Compound	Symmetry	System	Theory	Remark	Result
τ-boride Hf2Co21B6	-	-	r2SCAN	-	crystallographic density Dx 9.45 g/cm^3; formation energy with respect to competing phases 44 meV/atom; cohesive energy of the solid 5.36 eV per atom; electronic density of states at the Fermi level N(EF) 0.95 per eV per atom
monoclinic ordered Mg0.0625Hg0.5Cd0.4375O (2 0 -1)	C2/m, no. 12	-	r2SCAN	-	surface energy 0.44 J/m²
Tb5Zn4Tl	P4/mmm	-	r2SCAN	-	ΔEf -0.41 eV per atom
orthorhombic MgPdAl (2 1 1)	Imma, no. 74	-	r2SCAN	-	workfunction 4.25 eV
Nb3SiTe6	Pnma	(010) surface	r2SCAN+D4	-	workfunction 4.93 eV
rhombohedral magnesium hafnate	R-3, no. 148	-	r2SCAN	-	crystallographic density Dx 7.27 g/cm^3; formation energy with respect to competing phases 56 meV/atom; cohesive energy of the solid 6.73 eV per atom
tetragonal Ta8Ir (1 1 0)	I4/mmm, no. 139	-	r2SCAN	-	surface energy 2.60 J/m²
cubic ScRh2Sb (1 1 0)	Fm-3m, no. 225	-	r2SCAN	-	surface energy 0.98 J/m²
AgZn2AlTe4	I-42m	-	r2SCAN+rVV10	-	total magnetic moment per atom 0.00 μB per atom
monoclinic Hf2ZrO	Cc, no. 9	-	r2SCAN	-	crystallographic density Dx 11.06 g/cm^3; formation energy with respect to competing phases 6 meV/atom; cohesive energy of the solid 6.79 eV per atom; electronic density of states at the Fermi level N(EF) 0.27 per eV per atom
tetragonal NiRh2InB	P4/mmm, no. 123	-	r2SCAN	-	rigidity modulus 89 GPa; E-modulus 234 GPa
trigonal LiScSeS	P3m1, no. 156	-	r2SCAN+rVV10	-	crystallographic density Dx 3.26 g/cm^3; formation energy with respect to competing phases 43 meV/atom; cohesive energy of the solid 4.80 eV per atom
monoclinic Sb3AsTe6 (1 0 -3)	P2_1/m, no. 11	-	r2SCAN	may be polar	surface energy 0.09 J/m²
orthorhombic Ba4Sn3O10	Cmce, no. 64	start: HSE06	G0W0@HSE06 with spin-orbit coupling	-	calculated bandgap energy 5.63 eV
CaNiGe2	Cmcm	(111) surface, no spin	PBEsol	-	workfunction 4.08 eV
triclinic Ag16CuIn15Te24Se8	P1, no. 1	-	r2SCAN+rVV10	the magnetic order is undecided	largest atomic magnetic moment 0.10 Bohr magnetons; saturation magnetic polarisation Js 0.00 T; magnitude of the spin polarisation of the Fermi-level density of states 5 %